Within DFT (PBEsol), the band of the antisymmetric Ge-H stretch of GeH3 bonded to Si (one mode per cell) at the reacting site after the step GeH4(g) → GeH3* + H* (at the two atoms of one dimer (bare Si and bare Sn)) on clean, 2×1-reconstructed (001) face of silicon (cell area 2.4 nm²) (remark: not checked against measurements; the product may have lower forms) is found to have an infrared intensity (per cell, field normal to the surface) of 0.0 km/mol. Within r2SCAN+rVV10, the band of the antisymmetric Si-O stretch of O bonded to two Si (one mode per cell) at the reacting site before the step O-SiMe3* + InMe3 → O-InMe2* + SiMe4 (earlier: SiMe3(NMe2) binds at O-H and loses NMe2 as HNMe2) on α-cristobalite SiO2(101) with 4.9 single silanols per nm² (1.6 nm² cell) (remark: not checked against measurements) is found to have an infrared intensity (per cell, field normal to the surface) of 320 km/mol. Within rev-vdW-DF2, the band of the Al-O stretch of O bonded to Al and two Hf (mixed with the skeletal bend at Hf bonded to six O; one mode per cell) at the reacting site after the step O-H* + AlEt3 → O-AlEt2* + C2H6 on hydroxylated monoclinic HfO2(-111), with 2.3 terminal OH and 2.3 bridging OH per nm² (1.3 nm² cell) (remark: not checked against measurements; the product may have lower forms) is found to have an infrared intensity (per cell, field normal to the surface) of 100 km/mol. The band of the Ga-O stretch of OH bonded to two Ga (mixed with the In-O stretch of OH bonded to Ga and In; the lower in wavenumber of 2 such; one mode per cell) at the reacting site after the step O-GaMe2* + H2O → O-GaMe(OH)* + CH4 (earlier: GaMe3 binds at O-H and loses Me as CH4) on amorphous InGaZnO$_{4}$ surface with 6.9 OH groups per nm² (cell area 1.2 nm²) was studied in DFT (PBEsol) (remark: not checked against measurements; one small patch, and a learned potential made the glass; the product may have lower forms; less sure, as it couples to atoms that were held), where its infrared intensity (per cell, field normal to the surface) equals 0.1 km/mol. The band of the scissor of NH2 bonded to Si (one mode per cell) at the reacting site after the step N-H* + SiMe3(NMe2) → N-SiMe3* + HNMe2 on NH$_{2}$/NH-terminated β-Si$_{3}$N$_{4}$(10-10) (4.5 NH$_{2}$ nm⁻², 4.5 NH nm⁻²) (cell area 1.3 nm²) was studied in DFT (PBEsol) (remark: not checked against measurements; the product may have lower forms; rough, from few k-points), where its infrared intensity (per cell, summed over both in-plane directions) equals 8.0 km/mol. Within DFT (PBEsol), the band of the torsion of CH3 bonded to N (mixed with the skeletal bend at Hf bonded to three N and S; 2 modes per cell) at the reacting site after the step S-H* + Hf(NMe2)4 → S-Hf(NMe2)3* + HNMe2 on germanium (100)-(2×1) surface with one SH group and one hydrogen atom per dimer and the groups lined up on one side of the row (cell area 1.3 nm²) (remark: not checked against measurements; the product may have lower forms) is found to have an infrared intensity (per cell, field normal to the surface) of 1.7 km/mol. Within rev-vdW-DF2, the band of the symmetric N-C stretch of CH3 bonded to N (one mode per cell) at the reacting site after the step SiMe3(NMe2) → SiMe3* + NMe2* on bare Cu(111) (0.9 nm² cell) (remark: not checked against measurements; the product may have lower forms) is found to have an infrared intensity (per cell, field normal to the surface) of 10 km/mol. Within rev-vdW-DF2, the band of the Ru-C stretch of C bonded to Ni, O and Ru (mixed with the motion of the slab's own bonds; skeletal bend at Ni bonded to three C and three Ru; 2 modes per cell) at the reacting site after the step Ni(CO)4 → Ni(CO)3* + CO* on bare ruthenium (0001) substrate (cell area 1.0 nm²) (remark: not checked against measurements; the product may have lower forms) is found to have an infrared intensity (per cell, field normal to the surface) of 0.9 km/mol. Within DFT (PBEsol), the band of the C-C stretch of CH3 bonded to C (one mode per cell) at the reacting site before the step Et* + H* → C2H6 (earlier: C2H6 dissociates at a bond to H) on bare Ir(111) (1.0 nm² cell) (remark: not checked against measurements) is found to have an infrared intensity (per cell, field normal to the surface) of 1.8 km/mol. The band of the rock of CH3 bonded to Si (the highest in wavenumber of 3 such; 2 modes per cell) at the reacting site after the step SiMe3(NMe2) → SiMe3* + NMe2* on bare (100) surface of MgO (cell area 1.4 nm²) was studied in HSE06-D3(BJ) (remark: not checked against measurements; the product may have lower forms), where its infrared intensity (per cell, field normal to the surface) equals 110 km/mol. Within DFT (PBEsol), the band of the antisymmetric Mo-O stretch of O bonded to Mo and W (mixed with the W-O stretch of O bonded to Mo and W; one mode per cell) at the reacting site after the step MoO2Cl2 → MoO2Cl* + Cl* on bare monoclinic WO3(001) (1.1 nm² cell) (remark: not checked against measurements; the product may have lower forms; less sure, as it couples to atoms that were held) is found to have an infrared intensity (per cell, field normal to the surface) of 92 km/mol.